Calculated properties

cadmoselite (CdSe) (-1% (10$\bar{1}$0) biaxial strain) was studied in HSEsol (remark: without LO-TO splitting), where its highest phonon wavenumber at q = 0 (without LO–TO splitting) equals 194 cm-1.